BaPdRuSi₂ (space group I-4m2) by PET-OMAD-S (machine-learned potential) -> single-crystal elastic constant C44 57.20 GPa, maximum zone-centre vibrational frequency of the computational cell 350.2 cm-1, Poisson's ratio from the Hill-averaged bulk and shear moduli 0.230, isotropic aggregate VP 4.382 km s⁻¹, vt (polycrystal) 2.596 km s⁻¹, elastic-constant Debye temperature TD 315.5 K
TaV₅ (space group P-3m1) by PET-OMat-S (machine-learned potential) -> single-crystal elastic constant C44 33.60 GPa, Poisson's ratio from the Hill-averaged bulk and shear moduli 0.444, isotropic aggregate VP 4.767 km s⁻¹, vt (polycrystal) 1.508 km s⁻¹, elastic-constant Debye temperature TD 210.5 K
GeS₂ (space group I-42d) by r2SCAN -> single-crystal elastic constant C44 28.76 GPa, Poisson's ratio from the Hill-averaged bulk and shear moduli 0.224, isotropic aggregate VP 3.844 km s⁻¹, vt (polycrystal) 2.293 km s⁻¹, elastic-constant Debye temperature TD 261.6 K [expt.: GeS2 (amorphous): Debye temperature 170 K (low-temperature limit)]
FrZnAs (space group P-6m2) by PBEsol -> single-crystal elastic constant C44 13.03 GPa, Poisson's ratio from the Hill-averaged bulk and shear moduli 0.241, isotropic aggregate VP 3.042 km s⁻¹, vt (polycrystal) 1.777 km s⁻¹, elastic-constant Debye temperature TD 187.6 K
Cd2Hg2SeTe3 (space group P3m1), 2 + 2 superlattice by Stillinger-Weber (force field) -> single-crystal elastic constant C44 16.63 GPa, maximum zone-centre vibrational frequency of the computational cell 234.8 cm-1, Poisson's ratio from the Hill-averaged bulk and shear moduli 0.318, isotropic aggregate VP 3.156 km s⁻¹, vt (polycrystal) 1.631 km s⁻¹, elastic-constant Debye temperature TD 170.8 K
VCrGaC (space group P-3m1) by PET-OMat-S (machine-learned potential) -> single-crystal elastic constant C44 137.2 GPa, Poisson's ratio from the Hill-averaged bulk and shear moduli 0.216, isotropic aggregate VP 6.901 km s⁻¹, vt (polycrystal) 4.153 km s⁻¹, elastic-constant Debye temperature TD 604.1 K
MoCo₃Pt₄ (space group I4/mmm) by EAM (force field) -> single-crystal elastic constant C44 99.65 GPa, maximum zone-centre vibrational frequency of the computational cell 232.4 cm-1, Poisson's ratio from the Hill-averaged bulk and shear moduli 0.373, isotropic aggregate VP 4.459 km s⁻¹, vt (polycrystal) 2.004 km s⁻¹, elastic-constant Debye temperature TD 282.4 K
MoWNi₆ (space group P4/mmm), 1/1 SL by MACE-MPA-0 (machine-learned potential) -> single-crystal elastic constant C44 124.4 GPa, Poisson's ratio from the Hill-averaged bulk and shear moduli 0.339, isotropic aggregate VP 5.418 km s⁻¹, vt (polycrystal) 2.671 km s⁻¹, elastic-constant Debye temperature TD 388.5 K
CoPdNi₆Ge₄ (space group P4mm), 1/1 SL by PET-OMat-S (machine-learned potential) -> single-crystal elastic constant C44 21.24 GPa, Poisson's ratio from the Hill-averaged bulk and shear moduli 0.399, isotropic aggregate VP 4.930 km s⁻¹, vt (polycrystal) 2.018 km s⁻¹, elastic-constant Debye temperature TD 291.1 K
Zr₃Ta₃Al₂ (space group R32) by MACE-MPA-0 (machine-learned potential) -> single-crystal elastic constant C44 56.33 GPa, maximum zone-centre vibrational frequency of the computational cell 134.7 cm-1, Poisson's ratio from the Hill-averaged bulk and shear moduli 0.322, isotropic aggregate VP 4.504 km s⁻¹, vt (polycrystal) 2.307 km s⁻¹, elastic-constant Debye temperature TD 288.8 K
Ba₃PtAu₈ (space group R-3m) by PET-OMat-S (machine-learned potential) -> single-crystal elastic constant C44 16.09 GPa, maximum zone-centre vibrational frequency of the computational cell 143.1 cm-1, Poisson's ratio from the Hill-averaged bulk and shear moduli 0.433, isotropic aggregate VP 2.607 km s⁻¹, vt (polycrystal) 0.898 km s⁻¹, elastic-constant Debye temperature TD 105.9 K
Sn₄SSeTe₂ (space group R-3m) by PET-MAD-S 1.6 (machine-learned potential) -> single-crystal elastic constant C44 35.94 GPa, maximum zone-centre vibrational frequency of the computational cell 190.8 cm-1, Poisson's ratio from the Hill-averaged bulk and shear moduli 0.269, isotropic aggregate VP 3.550 km s⁻¹, vt (polycrystal) 1.997 km s⁻¹, elastic-constant Debye temperature TD 214.9 K
MgPtAl (space group P6₃/mmc) by PET-OMat-S (machine-learned potential) -> single-crystal elastic constant C44 32.38 GPa, maximum zone-centre vibrational frequency of the computational cell 328.1 cm-1, Poisson's ratio from the Hill-averaged bulk and shear moduli 0.315, isotropic aggregate VP 4.463 km s⁻¹, vt (polycrystal) 2.317 km s⁻¹, elastic-constant Debye temperature TD 304.2 K
FePd₂Ag (space group P4/mmm) by EAM (force field) -> single-crystal elastic constant C44 62.45 GPa, maximum zone-centre vibrational frequency of the computational cell 240.9 cm-1, Poisson's ratio from the Hill-averaged bulk and shear moduli 0.365, isotropic aggregate VP 4.462 km s⁻¹, vt (polycrystal) 2.057 km s⁻¹, elastic-constant Debye temperature TD 282.6 K
HfVFeNi (space group P4mm) by PET-OMat-S (machine-learned potential) -> single-crystal elastic constant C44 44.13 GPa, maximum zone-centre vibrational frequency of the computational cell 263.6 cm-1, Poisson's ratio from the Hill-averaged bulk and shear moduli 0.364, isotropic aggregate VP 4.774 km s⁻¹, vt (polycrystal) 2.209 km s⁻¹, elastic-constant Debye temperature TD 308.9 K
CdAs₂ (space group I4₁22) by PET-MAD-S 1.6+D3(BJ) (machine-learned potential) -> single-crystal elastic constant C44 29.73 GPa, Poisson's ratio from the Hill-averaged bulk and shear moduli 0.295
SrPt₂GeSi (space group P4/nmm) by PET-MAD-S 1.6 (machine-learned potential) -> single-crystal elastic constant C44 45.35 GPa, Poisson's ratio from the Hill-averaged bulk and shear moduli 0.353, isotropic aggregate VP 3.882 km s⁻¹, vt (polycrystal) 1.850 km s⁻¹, elastic-constant Debye temperature TD 231.9 K
Mn₂CoRhZn₄ (space group P4/mmm), 1/1 SL by MACE-MPA-0 (machine-learned potential) -> single-crystal elastic constant C44 90.02 GPa, Poisson's ratio from the Hill-averaged bulk and shear moduli 0.326
La₂VWN₄ (space group P4/mmm), 1/1 SL by PET-OMat-S (machine-learned potential) -> single-crystal elastic constant C44 102.0 GPa, Poisson's ratio from the Hill-averaged bulk and shear moduli 0.214, isotropic aggregate VP 6.275 km s⁻¹, vt (polycrystal) 3.787 km s⁻¹, elastic-constant Debye temperature TD 515.8 K
BaCoRhAs2 (space group I-4m2) by PET-OMat-S (machine-learned potential) -> single-crystal elastic constant C44 30.85 GPa, maximum zone-centre vibrational frequency of the computational cell 257.1 cm-1, Poisson's ratio from the Hill-averaged bulk and shear moduli 0.317, isotropic aggregate VP 3.685 km s⁻¹, vt (polycrystal) 1.908 km s⁻¹, elastic-constant Debye temperature TD 230.4 K
Hf₃Zr₃GeBi₂ (space group P-6), 1/1 SL by PET-MAD-S 1.6 (machine-learned potential) -> single-crystal elastic constant C44 57.74 GPa, maximum zone-centre vibrational frequency of the computational cell 232.0 cm-1, Poisson's ratio from the Hill-averaged bulk and shear moduli 0.329, isotropic aggregate VP 3.813 km s⁻¹, vt (polycrystal) 1.927 km s⁻¹, elastic-constant Debye temperature TD 227.5 K
ScCu₂Ga₃ (space group P6/mmm) by PET-OMAD-S (machine-learned potential) -> single-crystal elastic constant C44 49.38 GPa, maximum zone-centre vibrational frequency of the computational cell 296.9 cm-1, Poisson's ratio from the Hill-averaged bulk and shear moduli 0.270, isotropic aggregate VP 4.944 km s⁻¹, vt (polycrystal) 2.775 km s⁻¹, elastic-constant Debye temperature TD 371.3 K
MgCo2Zn3SnSi (space group P3m1), 1 + 1 superlattice by MACE-MPA-0 (machine-learned potential) -> single-crystal elastic constant C44 50.73 GPa, maximum zone-centre vibrational frequency of the computational cell 296.6 cm-1, Poisson's ratio from the Hill-averaged bulk and shear moduli 0.303, isotropic aggregate VP 5.335 km s⁻¹, vt (polycrystal) 2.836 km s⁻¹, elastic-constant Debye temperature TD 381.7 K
SrLi₂O₂ (space group I4₁/amd) by rigid-ion Morse (force field) -> single-crystal elastic constant C44 20.19 GPa, maximum zone-centre vibrational frequency of the computational cell 942.6 cm-1, Poisson's ratio from the Hill-averaged bulk and shear moduli 0.304, isotropic aggregate VP 5.512 km s⁻¹, vt (polycrystal) 2.924 km s⁻¹, elastic-constant Debye temperature TD 404.9 K
Cd₄CoCu₃ (space group P4/mmm) by PET-OMat-S (machine-learned potential) -> single-crystal elastic constant C44 60.66 GPa, maximum zone-centre vibrational frequency of the computational cell 184.1 cm-1, Poisson's ratio from the Hill-averaged bulk and shear moduli 0.370, isotropic aggregate VP 3.695 km s⁻¹, vt (polycrystal) 1.677 km s⁻¹, elastic-constant Debye temperature TD 223.0 K
AgGaSe2 (space group P-4m2) by LDA -> single-crystal elastic constant C44 27.00 GPa, Poisson's ratio from the Hill-averaged bulk and shear moduli 0.367, isotropic aggregate VP 3.971 km s⁻¹, vt (polycrystal) 1.822 km s⁻¹, elastic-constant Debye temperature TD 213.2 K [expt.: AgGaSe2 (chalcopyrite, I-42d): Debye temperature 156 K]
InBiTeSe (space group R-3m), 2 + 2 superlattice by PET-OMAD-S+D3(BJ) (machine-learned potential) (remark: doubtful: it relaxed to a cell whose proportions differ from the given one's by over 8%) -> single-crystal elastic constant C44 40.71 GPa, Poisson's ratio from the Hill-averaged bulk and shear moduli 0.326, isotropic aggregate VP 2.898 km s⁻¹, vt (polycrystal) 1.472 km s⁻¹, elastic-constant Debye temperature TD 162.1 K
LaCoGe2Si (space group I4mm) by PET-OMat-S (machine-learned potential) -> single-crystal elastic constant C44 53.13 GPa, maximum zone-centre vibrational frequency of the computational cell 345.2 cm-1, Poisson's ratio from the Hill-averaged bulk and shear moduli 0.269, isotropic aggregate VP 4.986 km s⁻¹, vt (polycrystal) 2.803 km s⁻¹, elastic-constant Debye temperature TD 352.5 K
Ti₂Fe₄AlGa (space group P4/mmm), 1/1 SL by PET-OMat-S (machine-learned potential) -> single-crystal elastic constant C44 85.85 GPa, Poisson's ratio from the Hill-averaged bulk and shear moduli 0.253, isotropic aggregate VP 6.211 km s⁻¹, vt (polycrystal) 3.571 km s⁻¹, elastic-constant Debye temperature TD 508.9 K
Ti₂Ni₃ (space group I4/mmm) by MACE-MPA-0 (machine-learned potential) -> single-crystal elastic constant C44 59.57 GPa, maximum zone-centre vibrational frequency of the computational cell 227.6 cm-1, Poisson's ratio from the Hill-averaged bulk and shear moduli 0.393
SrCaAg2As2 (space group P-3m1) by PET-OMAD-S (machine-learned potential) -> single-crystal elastic constant C44 27.56 GPa, Poisson's ratio from the Hill-averaged bulk and shear moduli 0.263, isotropic aggregate VP 4.010 km s⁻¹, vt (polycrystal) 2.273 km s⁻¹, elastic-constant Debye temperature TD 265.5 K
HgBiAs (space group R3m) by PET-OMAD-S (machine-learned potential) -> single-crystal elastic constant C44 10.72 GPa, maximum zone-centre vibrational frequency of the computational cell 157.6 cm-1, Poisson's ratio from the Hill-averaged bulk and shear moduli 0.326, isotropic aggregate VP 1.962 km s⁻¹, vt (polycrystal) 0.996 km s⁻¹, elastic-constant Debye temperature TD 110.4 K